crystal	system	theory	remark	result
bare Ge(100), with buckled dimers (p(2×2))	reaction Ge2H6 → GeH3* + GeH3*, 1.28 nm² cell	HSE06-D3(BJ)//r2SCAN+rVV10	r2SCAN+rVV10 missed its lab check on barriers; a lower path may exist; an approximate top, which may be no true saddle	barrier height measured from the adsorbed state 0.52 eV; ΔE‡ relative to the separated reactants -0.28 eV
clean Pt(111)	reaction [C5H4N]* + MoO2Cl2 → Cl* + [C5H4N]MoO2Cl* at a full inhibitor layer of pyridine (bound by pyridine → C5H4N* + ½ H2; 4.2 per nm²), surface cell area 1.67 nm²	r2SCAN+rVV10	not checked against measurements; an unconfirmed saddle; the adsorbed precursor is ionized, so this holds only at about one per cell	barrier height measured from the adsorbed state 1.68 eV
(2×1)-reconstructed Si(100) with each dimer capped by one OH and one H (OH groups all on the same side of the row)	reaction Si-H* + RuCp2 → Si-Ru(C5H5)* + CpH (with further changes of bonds; RuCp2 = bis(cyclopentadienyl)ruthenium), surface cell area 1.18 nm²	r2SCAN+rVV10	this method missed its lab check on barriers	barrier height measured from the adsorbed state 2.43 eV; ΔE‡ relative to the separated reactants 1.55 eV
clean β-Mo₂N-type tetragonal W₂N(001)	reaction MoCl5 → MoCl3* + Cl* + Cl* (in which further bonds part too), surface cell area 1.46 nm²	rev-vdW-DF2//r2SCAN+rVV10	r2SCAN+rVV10 missed its lab check on barriers; its electronic state is in doubt; the slab has a lower form	barrier height measured from the adsorbed state 0.38 eV; ΔE‡ relative to the separated reactants -6.77 eV
Si₀.₅Ge₀.₅(100)-(2×1) slab with one H adsorbed on each atom of the surface dimers	reaction Ge-H* + B2H6 → Ge-B2H5* + H2, surface cell area 1.22 nm²	r2SCAN+rVV10	this method missed its lab check on barriers; one random arrangement of the alloy; other bonds change too	barrier height measured from the adsorbed state 1.26 eV; ΔE‡ relative to the separated reactants 1.06 eV
TiN(111) with a full O overlayer on the next-layer N sites, a third of it H-terminated, carrying O-MoF₅* from MoF₆ + O-H* → O-MoF₅* + HF	reaction MoF5* + H2 → MoHF4* + HF, surface cell area 0.93 nm²	optB88-vdW//r2SCAN+rVV10	not checked against measurements	barrier height measured from the adsorbed state 1.61 eV; ΔE‡ relative to the separated reactants 1.48 eV; final-state energy with products adsorbed, relative to reactants at infinite separation 1.06 eV; reaction energy from the separated reactants to the separated products 1.16 eV; energy of desorption of the volatile product 0.10 eV
amorphous InGaZnO4 with 6.9 OH per nm²	reaction O-H* + HfCp(NMe2)3 → O-Hf(C5H5)(NMe2)2* + HNMe2 (HfCp(NMe2)3 = (cyclopentadienyl)tris(dimethylamido)hafnium), 1.16 nm² cell	r2SCAN+rVV10	this method missed its lab check on barriers; a lower path may exist; one patch of a glass that a learned potential made; the slab has a lower form	barrier height measured from the adsorbed state 1.14 eV; ΔE‡ relative to the separated reactants -1.39 eV
disordered RuO2 layer on Ru(0001), with 3.8 OH per nm² (a model of ruthenium's native oxide)	reaction hexyne → C6H10* (in which its C bonds to the surface's O; hexyne = 3-hexyne), 1.57 nm² cell	RPBE//r2SCAN+rVV10	r2SCAN+rVV10 missed its lab check on barriers; its electronic state is in doubt; one patch of a glass that a learned potential made	barrier height measured from the adsorbed state 0.13 eV; ΔE‡ relative to the separated reactants 0.82 eV
methylated amorphous SiO2 (a model of SiOCH), with 2.8 Si-CH3 and 1.4 OH per nm²	reaction CCTBA → Co2(CO)5(C6H10)* + CO (CCTBA = dicobalt hexacarbonyl tert-butylacetylene), 1.45 nm² cell	rev-vdW-DF2//r2SCAN+rVV10	r2SCAN+rVV10 missed its lab check on barriers; from a constrained structure, not a true saddle; one patch of a glass that a learned potential made; the slab may have a lower form	barrier height measured from the adsorbed state 1.48 eV; ΔE‡ relative to the separated reactants 0.82 eV
wurtzite CoO(0001) with 5.7 bridging OH per nm² (a model of cobalt's native oxide)	reaction Ru(cymene)(chd) → Ru(cymene)* + chd (Ru(cymene)(chd) = (1,3-cyclohexadiene)(p-cymene)ruthenium), 1.40 nm² cell	r2SCAN+rVV10	this method missed its lab check on barriers; a higher saddle may lie on the way; a lower path may exist; the saddle covers only part of the step	barrier height measured from the adsorbed state 1.88 eV; ΔE‡ relative to the separated reactants 0.62 eV
bare (010) surface plane of NiSi (Pnma indexing, shortest cell edge along b)	reaction Hf(NEtMe)4 → HfC9H24N3* + C3H8N* (Hf(NEtMe)4 = tetrakis(ethylmethylamido)hafnium), surface cell area 2.26 nm²	optB88-vdW//r2SCAN+rVV10	r2SCAN+rVV10 missed its lab check on barriers; the slab has a lower form	barrier height measured from the adsorbed state 0.11 eV; ΔE‡ relative to the separated reactants -2.40 eV
bare c-TaN(100) (distorted)	reaction HfCpCl3 → Hf(C5H5)Cl2* + Cl* (HfCpCl3 = trichloro(cyclopentadienyl)hafnium), surface cell area 1.54 nm²	optB88-vdW//r2SCAN+rVV10	r2SCAN+rVV10 missed its lab check on barriers; a structure isn't fully relaxed; its electronic state is in doubt; the ideal slab's distortion is peculiar to this cell	barrier height measured from the adsorbed state 0.95 eV; ΔE‡ relative to the separated reactants -2.37 eV
clean Cu(111)	reaction Cu(dmap)2 → Cu(dmap)* + dmap* (Cu(dmap)2 = bis(1-dimethylamino-2-propoxo)copper), surface cell area 1.48 nm²	r2SCAN+rVV10	this method missed its lab check on barriers; a higher saddle may lie on the way; a lower, reacted state exists	barrier height measured from the adsorbed state 0.47 eV
Cu₂O(100) bearing 5.6 bridging OH per nm², as a model of copper's native oxide, with the product of WCl₅ reacting at O-H* to give O-WCl₄* and HCl	reaction WCl4* + H2 → WHCl3* + HCl, surface cell area 1.43 nm²	optB88-vdW//r2SCAN+rVV10	not checked against measurements	barrier height measured from the adsorbed state 1.18 eV; ΔE‡ relative to the separated reactants 1.24 eV; final-state energy with products adsorbed, relative to reactants at infinite separation 0.89 eV; reaction energy from the separated reactants to the separated products 1.33 eV; energy of desorption of the volatile product 0.44 eV
bare Ir(111)	reaction Hf(NMe2)4 → C8H23HfN4* + H* (by C-H scission; Hf(NMe2)4 = tetrakis(dimethylamido)hafnium), 1.02 nm² cell	optB88-vdW//r2SCAN+rVV10	r2SCAN+rVV10 missed its lab check on barriers; crowded by its periodic images	barrier height measured from the adsorbed state 1.01 eV; ΔE‡ relative to the separated reactants -2.49 eV
bare W(110)	reaction Y(MeCp)3 → C18H20Y* + H* (by C-H scission; Y(MeCp)3 = tris(methylcyclopentadienyl)yttrium), 1.13 nm² cell	rev-vdW-DF2//r2SCAN+rVV10	r2SCAN+rVV10 missed its lab check on barriers; crowded by its periodic images; the adsorbed molecule has a nearly broken bond	barrier height measured from the adsorbed state 0.15 eV
bare TiSi₂(001) in the C54 phase	reaction C5H4N* + H2O → pyridine + OH* at a full inhibitor layer of pyridine (bound by pyridine → C5H4N* + H*; 3.8 per nm²), surface cell area 1.57 nm²	optB88-vdW//r2SCAN+rVV10	r2SCAN+rVV10 missed its lab check on layers' densities and losses; the slab has a lower form	barrier height measured from the adsorbed state 0.74 eV; ΔE‡ relative to the separated reactants 0.34 eV
a-Si₃N₄ with 4.3 F/nm² and 4.3 NH/nm²	reaction F* + Hf(NEtMe)4 → NEtMe* + HfF(NEtMe)3 (Hf(NEtMe)4 = tetrakis(ethylmethylamido)hafnium), surface cell area 1.16 nm²	ωB97M-V//r2SCAN+rVV10	r2SCAN+rVV10 missed its lab check on barriers; crowded by its periodic images; its edge-sharing tetrahedra may be unusually reactive; one patch of a glass that a learned potential made; the slab has a lower form	barrier height measured from the adsorbed state 0.97 eV; ΔE‡ relative to the separated reactants -0.54 eV
amorphous Ta2O5 with 4.7 OH per nm², carrying the product of O-H* + Ru(cymene)(chd) → O-Ru(cymene)(chd·H)*	reaction Ru(cymene)(chd·H)* + H2 → RuH(cymene)(chd·H)* + H* (with that H on an atom that held the fragment), 1.27 nm² cell	HSE06-D3(BJ)//r2SCAN+rVV10	not checked against measurements; a lower path may exist; one patch of a glass that a learned potential made; the slab has a lower form	barrier height measured from the adsorbed state 1.02 eV; ΔE‡ relative to the separated reactants 0.87 eV
amorphous HfO₂ with 6.7 OH per 100 Å² of surface	reaction O-H* + Mo(cht)(CO)3 → O-Mo(CO)3(cht·H)* (Mo(cht)(CO)3 = tricarbonyl(cycloheptatriene)molybdenum), surface cell area 1.19 nm²	rev-vdW-DF2//r2SCAN+rVV10	r2SCAN+rVV10 missed its lab check on barriers; a higher saddle may lie on the way; a lower path may exist; one patch of a glass that a learned potential made	barrier height measured from the adsorbed state 1.67 eV; ΔE‡ relative to the separated reactants 0.68 eV
amorphous Al₂O₃ with no terminating surface groups	reaction Ru(tmm)(CO)3 → Ru(tmm)(CO)2* + CO (Ru(tmm)(CO)3 = tricarbonyl(trimethylenemethane)ruthenium), surface cell area 1.11 nm²	rev-vdW-DF2//r2SCAN+rVV10	r2SCAN+rVV10 missed its lab check on barriers; one patch of a glass that a learned potential made; the adsorbed molecule has a nearly broken bond	barrier height measured from the adsorbed state 1.36 eV
hydroxylated rutile SnO₂(110) (4.7 terminal and 4.7 bridging OH per nm²)	reaction O-H* + MoF6 → O-MoF5* + HF, surface cell area 1.29 nm²	rev-vdW-DF2//r2SCAN+rVV10	r2SCAN+rVV10 missed its lab check on barriers; a lower path may exist; a proton moves first, over the path's highest saddle; includes a surface proton's move; other bonds change too; sensitive to the slab's thickness	barrier height measured from the adsorbed state 0.24 eV
O-precovered Mo(110) (θ = 0.5 ML, threefold hollows, 2×1 structure)	reaction RuCp2 → C10H9Ru* + H* (by C-H scission, with the H going to the surface's O; RuCp2 = bis(cyclopentadienyl)ruthenium), surface cell area 1.12 nm²	rev-vdW-DF2//r2SCAN+rVV10	r2SCAN+rVV10 missed its lab check on barriers	barrier height measured from the adsorbed state 0.64 eV; ΔE‡ relative to the separated reactants -0.02 eV
bare Ru(0001)	reaction RuCp2 → C10H9Ru* + H* (by C-H scission; RuCp2 = bis(cyclopentadienyl)ruthenium) at a full inhibitor layer of ethanol (bound by EtOH → C2H5O* + ½ H2; 5.7 per nm²), 1.57 nm² cell	optB88-vdW//r2SCAN+rVV10	not checked against measurements; an unconfirmed saddle; the inhibitors move aside, over an unknown barrier	barrier height measured from the adsorbed state 1.50 eV
pristine (110) surface of NiAl	reaction MoO2Cl2 → MoO2Cl2* (between the inhibitors) at a full inhibitor layer of butanethiol (bound by BuSH → C4H9S* + ½ H2; 6.5 per nm²), less one molecule per cell,, surface cell area 0.92 nm²	r2SCAN+rVV10	not checked against measurements; the adsorbed precursor is ionized, so this holds only at about one per cell; the reference layer relaxed to a lower form; the top may be a constrained point on the way into the layer	barrier height measured from the adsorbed state 0.82 eV